We ran r2SCAN ΔSCF on r2SCAN+rVV10 geometries on a Zr atom (in C5H5Zr; bonded to 5 C, and to 3 O of the surface) of the adsorbed product of the step O-H* + (O)2Zr(C5H5)(NMe2)* → (O)3Zr(C5H5)* + HNMe2 (earlier: ZrCp(NMe2)3 binds at O-H and loses NMe2 as HNMe2, then the grafted group loses NMe2 as HNMe2 to another O-H) on hydroxylated monoclinic ZrO2(-111), with 4.5 bridging OH per nm² (coverage 0.75 per nm²) (remark: its lab check passed, but had no case like this; its calibration, in a metal, may not carry over; the product may have lower forms; less sure for a transition metal in a compound) and found that its Zr 3d5/2 binding energy (referenced to the vacuum level of the adsorbate-free surface, calibrated to one measured line) is 185.87 eV.
When an In atom (bonded to 5 O; 3.19 Å from the defect) at an O vacancy holding one H (charge +1; as H on metal; the missing O was bonded to 2 In and 1 Ga; nearest metals In at 1.8 Å, In at 2.2 Å, Ga at 2.8 Å, In at 3.2 Å and In at 3.6 Å) in amorphous In-Ga-Zn-O (In:Ga:Zn = 10:1:1) is calculated with HSE06 on r2SCAN geometries (remark: such values missed their lab check, which had only other elements; a learned potential made the glass), the ¹¹⁵In NMR quadrupolar coupling parameter C_Q is -310 MHz.
When F⁻-induced Si–N bond scission in Si(NH2)2(OH)-NHSiH3 (a cluster representing silicon nitride) in water (1 additional explicit water molecule(s), etchant 1 mol/L, associative pathway) is calculated with ωB97M-V/SMD//B3LYP-D4 (remark: this method missed its lab check; the change with temperature is unreliable; with so few waters the barrier may be far off; ωB97M-V's Si-N barriers are far below those from measured etch rates), the maximum Gibbs energy rise from the reactants or any minimum to a later transition state at 80 °C is 54.7 kJ mol⁻¹ and the log10 of the Eyring rate constant per bond (s⁻¹) at 80 °C and 1 M etchant is 4.8.
When an interstitial N atom in diamond (C) (charge 0, C2v symmetry, local vibrational mode: the 2nd highest of 2) is calculated with DFT (r2SCAN), the harmonic vibrational wavenumber is 1467 1/cm and the localised-mode wavenumber in the harmonic approximation for ¹⁵N rather than ¹⁴N on the defect's N site is 1442 1/cm.
When the band of the wag of NH2 bonded to Al (mixed with the torsion of NH2 bonded to Al; 5 modes per cell) at the reacting site before the step N-H* + MoO2Cl2 → N-MoO2Cl* + HCl on (NH2 + H)/AlN(10-10) at full coverage (one NH2 atop each surface Al, one H atop each surface N) (0.9 nm² supercell) is calculated with DFT (PBEsol) (remark: not checked against measurements; less sure, as it couples to atoms that were held; rough, from few k-points), the IR intensity per cell summed over both in-plane directions is 690 km/mol.
When the reaction Si-H* + Fe(iPr-amd)2 → Si-Fe(iPr-amd)* + HiPr-amd (ligand exchange on a hydrogen-ended surface; iPr-amd = N,N'-diisopropylacetamidinato) on Si(100)-(2×1) with H-Si-Si-H surface dimers (surface cell area 1.18 nm²) is calculated with r2SCAN+rVV10 (remark: not checked against measurements; crowded by its periodic images), the forward reaction barrier from the adsorbed state is 0.60 eV, the transition-state energy relative to the separated reactants is -0.29 eV and the ΔE‡_rev (adsorbed products) is 0.78 eV.
When the elementary step H2* + I* → HI* + H* on Mo5Si3(110) with Si termination is calculated with rev-vdW-DF2 (remark: this method missed its lab check), the transition-state energy relative to the separately adsorbed reactants is 1.40 eV.
We ran DFT (r2SCAN) on one additional Cl atom incorporated in an amorphous Ta50Si20N30 matrix (averaged over cells) (remark: not checked against measurements; a site's energy may be too low, if the glass itself settled; a most stable site has a host atom moved to another place, and a lower one may have been missed; a lower path may have been missed; the glass itself settled at a site, which makes this unsure; the chain of hops may not join up in DFT; a learned potential made the glass) and found that its zero-point energy correction to the activation energy for diffusion is -0.01 eV.
When an O atom (in C5CrO5; bonded to C) of the adsorbed product of the step Cr(CO)6 → Cr(CO)5* + CO on α-cristobalite SiO2(101) slab with single (Q3) silanols at a coverage of 4.9 nm⁻² (θ = 0.61 nm⁻²) is calculated with HSE06 ΔSCF on r2SCAN+rVV10 geometries (remark: its lab check passed, but had no case like this; the product may have lower forms), the O 1s binding energy (referenced to the vacuum level of the adsorbate-free surface, calibrated to one measured line) is 538.23 eV and the O 1s BE shift from the substrate signal is 0.28 eV.
We ran a mean-field microkinetic model on rev-vdW-DF2 (worse than guessing on published processes) on Ir deposition on an Ir(100) substrate by thermal ALD with sequential exposures to Ir(C5H7O2)(CO)2 and O3 (doses: 10 Pa for 2 s then 100 Pa for 10 s, with 5 s purges, acac: acetylacetonate) (remark: this model missed its lab check; the model has no sink for the precursor's carbon, so any that stays limits growth; no sign that the precursor is stable; the precursor may go on decomposing, so the real window may end far lower; the film may be impure; near this end, the outcome rests on a by-product's vapour pressure, which is very unsure; near this end, etching may be this functional's error) and found that its upper temperature limit of the ALD window (scanned from 50 to 400 °C) is 375 °C.
We ran RPBE on rescaled r2SCAN geometries on the W_Ru + O_i defect complex in hexagonal Ru (space group P63/mmc) (supercell of 96 sites, pair distance 3.14 Å, 2 shared host neighbours, O with 4 neighbouring Ru) (remark: not checked against measurements; the interaction reaches far, so further shells and periodic images may matter) and found that its E_bind (> 0 attractive, < 0 repulsive) is -0.070 eV.
We ran ωB97M-V/SMD//B3LYP-D4 on the aqueous cleavage of the Si-Si bond of SiH2F-SiH3 (a cluster model of silicon) by OH⁻ (3 further explicit waters, etchant at 1 mol/L, associative path) (remark: this method missed its lab check; rough, as its top isn't a saddle) and found that its gas-phase ΔE_el part of the activation Gibbs energy at 25 °C is -50.4 kJ mol⁻¹, its continuum solvation contribution to the Gibbs energy of activation at 25 °C is 29.5 kJ mol⁻¹ and its zero-point correction to the Gibbs free energy barrier at 25 °C is 4.9 kJ mol⁻¹.
When a free-standing (-111) film of 6 cation layers cut from monoclinic (P21/c) HfO2 (with 2 H2O taken up on each face, doped with 2 N for O and 1 O vacancy per 44 Å² cell, dopants in the outermost cation layer) is calculated with r2SCAN on r2SCAN+rVV10 geometries (remark: not checked against measurements; sensitive to the arrangement of H), the Δ(E_vac,near − E_vac,far) on doping (faces near to and far from the dopants) is -0.79 eV.
We ran DD-PBE0 on HSE06 geometries on the complex formed by an interstitial F atom and B replacing Ge in zinc-blende Si0.5Ge0.5 (an ordered alloy, charge -1, spin 1/2, about Cs symmetry, nucleus: Si with 4 Ge at 2.38 to 2.40 Å, 5.54 Å from the atom with the most spin, mean of 2 alike) (remark: this charge is never the stable one; probably depends on the cell's size; the isotropic part lacks core polarization) and found that its ²⁹Si a_iso is -28.0 MHz and its anisotropic HF interaction constant b for ²⁹Si (defined by A∥ = a + 2b) is -2.05 MHz.
We ran DFT-LDA on layered hexagonal phase of Al0.75Sc0.25N with hafnium on 6.25% of the cation sites and a compensating cation-vacancy concentration of 2.08% of those sites, constrained to stay flat (lattice-matched in plane to wurtzite (0001), biaxially strained by 0%, one SQS supercell (Al32Sc12Hf3N48)) (remark: not checked against measurements) and found that its energy above the wurtzite film is 151.8 meV per formula unit.
We ran binary-encounter-Bethe (BEB) theory on G0W0 levels//ωB97X-D3(BJ) on gaseous TiHF (name: fluorohydridotitanium) (remark: not checked against measurements) and found that its total electron-impact ionization cross section Q_ion(50 eV) is 5.52 Å², its total electron-impact ionization cross section Q_ion(70 eV) is 5.91 Å², its total electron-impact ionization cross section Q_ion(100 eV) is 5.91 Å², its total electron-impact ionization cross section Q_ion(200 eV) is 4.98 Å², its total electron-impact ionization cross section Q_ion(500 eV) is 3.11 Å² and its total electron-impact ionization cross section Q_ion(1000 eV) is 1.94 Å².
We ran RPBE on rescaled r2SCAN geometries on P bound to the Si vacancy in orthorhombic IrSi (space group Pnma) (remark: not checked against measurements; the lowest interstitial has a host atom off its site, which may take a high barrier to reach; in the undisturbed crystal it would dissolve less, bind to vacancies more strongly and perhaps move faster) and found that its log10 of the vacancy concentration per host atom required to trap 50% of the P at 100 °C is -65.2, its log10 of the vacancy concentration per host atom required to trap 50% of the P at 400 °C is -36.0 and its log10 of the vacancy concentration per host atom required to trap 50% of the P at 800 °C is -22.5.
We ran harmonic transition-state theory on r2SCAN+rVV10//rev-vdW-DF2 on the elementary step AlI3(ads) + CuI(ads) → AlI4(ads) + Cu(ads) on η2-CuAl(001) (Al/Cu termination, axes b < c < a) (remark: the same calculation in rev-vdW-DF2 missed its lab check on barriers; only an estimate, as no saddle converged; further bonds break past the saddle) and found that its log10 k_fwd (s⁻¹ per site, unit coverages) at 200 °C is -0.6, its log10 k_fwd (s⁻¹ per site, unit coverages) at 300 °C is 1.8, its log10 k_fwd (s⁻¹ per site, unit coverages) at 400 °C is 3.4 and its log10 k_b (s⁻¹ per site, unit coverages) at 300 °C is 7.4.
When the reaction O-ZnMe* + H2O → O-Zn(OH)* + CH4 (co-reactant's ligand exchange; following O-H* + ZnMe2 → O-ZnMe* + CH4; the grafted Zn is bonded to two O of the surface) on non-crystalline InGaZnO4 bearing 6.9 surface OH groups per nm² (1.16 nm² surface cell) is calculated with transition-state theory on rev-vdW-DF2//r2SCAN+rVV10 (remark: r2SCAN+rVV10 missed its lab check on barriers; a lower path may exist; one patch of a glass that a learned potential made; the barrier may be largely the molecule's release from another site), the log10 of the rate constant (s⁻¹) for reaction from the adsorbed state at 300 °C is 0.7 and the log10 of the rate constant (s⁻¹) for reaction from the adsorbed state at 400 °C is 2.4.
When the transition state of the gas-phase ligand exchange WO2Cl2 + SiH2I2 → WO2ClI + SiH2ClI (singlet path) is calculated with ωB97X-D3(BJ), the forming Si–Cl bond length is 2.31 Å and the Si–Cl Mayer bond order (forming bond) is 0.69.
We ran harmonic transition-state theory on RPBE//rev-vdW-DF2 on the reaction Mo((CH3)3CN)2(N(CH3)2)2* + O* → Mo((CH3)3CN)2(CH3NCH2)(N(CH3)2)* + OH* on Mo(321) precovered with 7.8 O per nm² (1.67 nm² cell) (remark: the layer rearranges into a higher form than its reference, and a lower one may exist; it may split as it lands; may be too fast, as any rise to the separated fragments isn't counted) and found that its log10 k_fwd (s⁻¹ per site, unit coverages) at 200 °C is -5.9, its log10 k_fwd (s⁻¹ per site, unit coverages) at 300 °C is -2.5 and its log10 k_fwd (s⁻¹ per site, unit coverages) at 400 °C is -0.2.
We ran rev-vdW-DF2 on the AlH(CH3)2* → Al(CH3)2* + H* step on NiAl(110) with Al/Ni termination and a dmap precoverage of 2.4 nm⁻² (1.64 nm² cell, dmap: 1-dimethylamino-2-propoxide) (remark: this method missed its lab check on clean surfaces' barriers; the layer has a lower arrangement that the search missed; any barrier to entering the layer is left out; only an estimate, as no saddle converged; the top lies below the separated reactants or products) and found that its transition-state level on the energy profile, with the gas-phase reactant as zero is -1.76 eV.
When V_Ti-mediated Ta_Ti diffusion in α-Ti (space group P63/mmc) (path: the lowest for long-range travel) is calculated with RPBE (remark: a rival form or path lies close; the same calculation in PBEsol missed its lab check), the minimum eigenvalue of ΔP_ij = P_ij(saddle) − ⟨P_ij(ground state)⟩, averaged over orientations, P being the elastic dipole tensor (positive for expansion) is -5.1 eV, the intermediate principal value of the saddle-point elastic dipole tensor relative to the orientation-averaged ground state (positive = expansive) is -4.2 eV and the largest principal value of the saddle-point elastic dipole tensor relative to the orientationally averaged ground-state dipole tensor (positive for lattice expansion) is 4.4 eV.
We ran spin-polarized r2SCAN+rVV10 on geometries relaxed without spin on a short-circuited TiN(111)/Hf0.5Zr0.5O2(001)/TiN(111) capacitor with a polar Pca2_1 film and Ti-terminated electrodes (8 cation planes thick, ordered alloy, rock-salt TiN strained to fit the film, single domain, polarization counted from cubic fluorite, with Ga in place of all the outermost cations and 1/2 O removed for each outermost cation at its top interface, at the top electrode) (remark: the same calculation in r2SCAN+rVV10 missed its lab check; an interface reacted; includes any change in the interface's bonding) and found that its n-type SBH difference between polarization states (away from minus toward the electrode) is 0.54 eV.
We ran DFT (r2SCAN) on an O atom (bonded to 2 Ga and 1 Zn; 2.64 Å from the defect) at an O vacancy with one H 3.8 Å away (charge -1; as H on metal; the missing O was bonded to 3 Ga; the metals nearest to the vacant site are Ga at 1.4 Å, In at 2.1 Å, Zn at 2.4 Å, Ga at 3.3 Å and Ga at 3.4 Å) in amorphous In-Ga-Zn-O (In:Ga:Zn = 1:3:2) (remark: not checked against measurements; a learned potential made the glass; metals trap two of the electrons, and in HSE06 such forms are almost never as stable as charge +1; without the cell's charged background, about 0.2 eV higher per unit of positive charge; with the core hole its sign may differ) and found that its initial-state oxygen 1s core-electron binding energy minus its mean value in the film without defects is -0.25 eV and its O 1s binding energy shift in the initial-state approximation, relative to the same atom without the defect is -0.44 eV.
When a freestanding 1.71-nm-diameter nanowire oriented along the [100] direction of tetragonal NbP (space group I41md) (modeled as a periodic Nb24P24 cell of 48 atoms) is calculated with DFT (r2SCAN) (remark: magnetic here, unlike the bulk, perhaps spuriously), the average relaxation-induced bond strain with respect to the ideal as-cut geometry is -0.7 % and the maximum transverse internuclear separation d_max in the wire is 16.5 Å.
When an O atom (bonded to 3 Ga; 2.87 Å from the defect) (the higher in coupling of 2 such) at an O vacancy holding one H (charge +1; as H on metal; the missing O was bonded to 3 Ga and 1 Zn; nearest metals Ga at 1.7 Å, Ga at 2.1 Å, Ga at 2.3 Å, Zn at 2.8 Å and Ga at 3.5 Å) in gallium zinc oxide (amorphous, 5 Ga per 1 Zn) is calculated with LAK on r2SCAN geometries (remark: such values missed their lab check; a learned potential made the glass), the ¹⁷O quadrupole coupling constant (C_Q) is 5.84 MHz.
We ran r2SCAN+rVV10 on the reaction Si-O + CH3OH → Si-OCH3 + H-O of one molecule with one Si-O bond in low-k organosilicate glass (SiCOH) with a 1:1 CH3:Si ratio (Si22C22O33H66 supercell) (lowest located in a site search for this bond type) (remark: this method missed its lab check on reaction energies; the glass is a bond-switching model) and found that its reaction energy ΔE referenced to the isolated molecule and the bare glass, negative if favorable is -0.46 eV.
We ran HSE06-D3(BJ)//r2SCAN+rVV10 on the etch step *OH + *OH → *O + H2O(g) (H2O forming from OH and a neighbouring OH; once the site has reacted with 2 HF) on bare (111) surface of cubic bixbyite In2O3 (1.78 nm² supercell) (remark: not checked against measurements; the initial surface may have a lower form) and found that its reaction barrier is 1.51 eV.
When RhCl3* dissociation to RhCl2* + Cl* on C2H5/Rh(111) with 5.0 C2H5 species/nm² (1.01 nm² surface supercell) is calculated with optB88-vdW//rev-vdW-DF2 (remark: the same calculation in rev-vdW-DF2 missed its lab check on clean surfaces' barriers; an adsorbed state may be short-lived; it may split as it lands; no saddle, and the path may rise further), the E_a along the proposed path (from the adsorbed reactant) is 0.22 eV.
When a surface O atom (bonded to Zn, and to Si of the adsorbate; accepting an H bond from O; 0.7 Å above the adsorbate-free surface's top heavy atom) beside reacted Si2Cl6 (split into Cl5Si2 (on O) and Cl (on Zn)) on hydroxylated wurtzite ZnO(0001) (5.6 bridging OH/nm²) (θ = 0.92 nm⁻²) is calculated with r2SCAN ΔSCF on r2SCAN+rVV10 geometries (remark: its lab check passed, but had no case like this; the slab has an unscreened polarization field; other products may be lower), the final-state (screening) contribution to the O 1s binding energy shift from the substrate line is 0.74 eV.
When the breaking of the silicon-silicon bond in Si(OH)3-SiF3 (a molecular model of silicon) by HF under aqueous conditions (extra explicit waters: 3, etchant: 1 M, mechanism: associative) is calculated with LC-ωPBE-D3(BJ)/SMD//B3LYP-D4 (remark: this method missed its lab check), the maximum Gibbs energy rise from the reactants or any minimum to a later transition state at 25 °C is 53.4 kJ mol⁻¹ and the log10 of the Eyring rate constant per bond (s⁻¹) at 25 °C and 1 M etchant is 3.4.